Simulation summary

NaIn5Se8 in P-42m was studied in r2SCAN+rVV10, where its mean Bader basin volume (Na) equals 10.5 Å³, its mean Bader basin volume (In) equals 21.2 Å³ and its mean Bader basin volume (Se) equals 37.7 Å³.